When the recoil ejection of RuCl from the surface of clean Ru(0001) surface after addition of 4.0 Cl/nm² (kick along the outward normal to the group fragment of 1 Ru and 1 Cl as a whole with ligands that it shared with its neighbours, which has 9 Ru-Ru and 2 Cl-Ru bonds to the surface and whose Ru lies 1.95 Å below the highest atom, 0.76 nm² cell at 0 K, one trajectory after a recoil of 9.425 eV) is calculated with r2SCAN molecular dynamics, the force pulling the fragment of 1 Ru and 1 Cl back (at 154.68 fs) is 1.10 eV/Å, the force pulling the fragment of 1 Ru and 1 Cl back (at 199.32 fs) is 0.62 eV/Å and the force pulling the fragment of 1 Ru and 1 Cl back (at 257.37 fs) is 0.33 eV/Å.